Calculated properties

Crystal  Space group  System  Method  Remark  Result
F on N's site in free-standing monolayer h-BN  -  -  rev-vdW-DF2  such values missed their lab check  (+/2+) thermodynamic transition level above the valence band edge -0.75 eV; (+2/+1) transition level referenced to vacuum -6.72 eV; (0/+) thermodynamic transition level above the valence band edge -0.67 eV; (+1/0) transition level referenced to vacuum -6.64 eV; (−/0) thermodynamic transition level above the valence band edge 4.50 eV; (0/-1) transition level referenced to vacuum -1.47 eV
OH-terminated α-cristobalite SiO$_{2}$(101) bearing 4.9 single Si–OH groups per square nanometer  -  Si atom (in C4H11OSi; bonded to O and 2 C, and to O of the surface) of the adsorbed product of the step O-H* + SiMe3(OEt) → O-SiMe2(OEt)* + CH4, coverage 0.61 per nm²  HSE06 ΔSCF on r2SCAN+rVV10 geometries  not checked against measurements; the product may have lower forms  core-level Si 2p3/2 binding-energy shift (relative to Si bonded to O and 3 C in gaseous SiMe3(OEt)) 1.37 eV
Mn at the [1$\bar{1}$0]-tilt Σ11 (113) symmetric grain boundary in fcc Ir  -  substituting for Ir, 8.16 solute atoms per nm²  r2SCAN + Landauer transport  this method missed its lab check on pure metals' clean boundaries; what a magnetic solute adds depends strongly on the functional; may not be converged  segregation-induced change in GB specific resistance 0.361 fΩ m²; resistance-area product 0.645 fΩ m²; R̄ 56.7 %; Landauer G/A 0.8792 ×10¹⁵ S/m²
Si (silicon)  Fd$\bar{3}$m  (111) CTB, under 2% compressive biaxial strain in the plane, repeated every 35 Å  TASK on r2SCAN geometries  not checked against measurements; a shift away from the gap comes only from the repetition  calculated BGN -0.045 eV; VBM shift relative to the perfect crystal 0.027 eV; conduction band offset relative to the perfect crystal (positive upward) 0.072 eV
hydroxylated hexagonal La2O3(0001), with 10.0 OH per nm²  -  reaction O-H* + Hf(NMe2)4 → O-Hf(NMe2)3* + HNMe2 (first ligand exchange), 1.20 nm² cell  rev-vdW-DF2//r2SCAN+rVV10  not checked against measurements  adsorption energy prior to reaction, negative for binding -1.44 eV; reaction energy from separated reactants to separated products -1.23 eV; overall reaction energy at the best site found, separated reactants to separated products -2.02 eV; reaction energy excluding product desorption (separated reactants to adsorbed products) -1.70 eV; energy cost of desorbing the gaseous product from the surface 0.47 eV
HfO2/SiO2 on Si(001)  -  Si dangling bond (backed by three Si) (charge -1; 0.4 Å into the Si from the Si/SiO2 interface at the channel's lower face; nearest its centre are Si at 0.0 Å, Si at 2.4 Å and Si at 2.4 Å) in a stack  PBEsol on HSE06 geometries  atoms' shifts narrowly missed their lab check; one small model of the interface  initial-state contribution to the defect-induced O 1s binding-energy shift ΔE$_{B}$ of an individual atom 3.5 Å from the defect center (algebraically largest of 3 distinct shifts at that distance) -0.22 eV; initial-state Si 2p binding energy shift due to the defect, for a single atom 3.5 Å from the defect centre -0.18 eV; average initial-state Si 2p BE shift due to the defect for 2 atoms 3.7 Å from its center -0.34 eV; initial-state Si 2p binding energy shift due to the defect, for a single atom 3.8 Å from the defect centre -0.31 eV; average initial-state Si 2p BE shift due to the defect for 3 atoms 3.9 Å from its center -0.30 eV; initial-state O 1s binding energy shift due to the defect, for a single atom 3.9 Å from the defect centre -0.23 eV
a-InGaZnO$_{4}$ obtained at a quenching rate of 270 K ps⁻¹  -  In atom (bonded to 6 O; 3.92 Å from the defect) at interstitial H (charge -1; as a hydroxyl; nearest metals Zn at 2.2 Å, Zn at 2.3 Å, In at 2.5 Å, In at 2.6 Å and In at 2.7 Å)  r2SCAN meta-GGA  such values missed their lab check, which had only other elements; a learned potential made the glass; metals trap two of the electrons, and in HSE06 such forms are almost never as stable as charge +1; includes a lasting rearrangement of the glass  ¹¹⁵In quadrupolar coupling constant C_Q -174 MHz; electric-field-gradient (EFG) asymmetry η 0.25
the gas-phase dissociation BH(OtBu) → BH + OtBu  -  -  r2SCAN-D4//ωB97X-D3(BJ)  not checked against measurements  bond dissociation energy at 0 K 5.48 eV
4H-silicon carbide  -  N in an interstitial position (N$_\text{i}$), 4H polytype, charge -1, C1 symmetry, atom: the defect's N, with 1 C and 3 Si as neighbours  r2SCAN meta-GGA  -  on-site force constant along the stiffest axis (all other atoms fixed) 63.8 eV/Å²; middle eigenvalue of the on-site force-constant matrix with all other atoms held fixed 25.2 eV/Å²; self-force constant along the softest principal axis with the rest of the lattice frozen 4.08 eV/Å²
gas-phase reaction Zn(nacnac)2 → Zn(nacnac) + nacnac  -  nacnac: N,N'-dimethyl-2,4-pentanediiminato  ωB97M-V//PBE0-D3(BJ)  not checked against measurements  enthalpy of bond dissociation at 298 K 403.7 kJ mol⁻¹; Δ$_{r}$G (298 K, 1 bar) 338 kJ mol⁻¹; Δ$_{r}$G (500 K, 1 bar) 291 kJ mol⁻¹; Δ$_{r}$G (700 K, 1 bar) 244 kJ mol⁻¹
monoclinic hafnium oxide  -  H–F complex (H$_\text{i}$–F$_\text{O}$), charge +1, spin 1/2, on the O site with 3 Hf at a mean 2.08 Å, about C1 symmetry, nucleus: Hf with 7 O at 2.10 to 2.23 Å and 1 H at 2.34 Å, with the most spin  HSE06 hybrid DFT  this charge is never the stable one  integrated spin magnetization in the atom's Voronoi volume 0.301 electrons; s-orbital spin population in the atom's PAW sphere 0.002 electrons; p contribution to the site's PAW-sphere spin magnetisation 0.003 electrons; integrated d spin density inside the atomic PAW sphere 0.262 electrons
wurtzite AlN  P63mc  interstitial Cr, in the lowest form on its migration path  DFT (PBEsol)  the supercell may bias an open shell's anisotropy; not checked against measurements  minimum principal component of the elastic dipole tensor for q = 0 (positive = expansive) 2.6 eV; intermediate principal elastic dipole component, charge 0 (sign convention: positive = expansive) 13.3 eV; largest principal value of the elastic dipole tensor in charge state 0 (positive for lattice expansion) 13.3 eV
reaction Ru(CH2CHCH2)2(cod)(g) + 3 CH3CH(CH3)OH(g) → Ru(s) + 3 CH3C(CH3)O(g) + 14/3 CH3CHCH2(g)  -  cod: 1,5-cyclooctadiene  CCSD(T) with measured sublimation enthalpies  -  reaction enthalpy ΔH at T = 298 K 0.64 eV
intermetallic Zr$_{3}$Al  Pm$\bar{3}$m  vacancy on the Zr sublattice (VZr)  r2SCAN meta-GGA  -  relaxation volume V$_{rel}$ calculated with a supercell of 108 lattice sites -9.1 Å³
the gas-phase dissociative ionization e⁻ + C6F12O → i-C3F7 + CF3CF2CO⁺ + 2 e⁻  -  parent molecule: perfluoro(2-methyl-3-pentanone)  ωB97M-V//ωB97X-D3(BJ)  -  thermochemical threshold E$_{th}$(0 K) 11.76 eV
corundum Al2O3  -  stress-free, space group R-3c  HSE06 on r2SCAN+rVV10 geometries  not checked against measurements; the corundum cell's phonons weren't tested  calculated band-gap energy 8.20 eV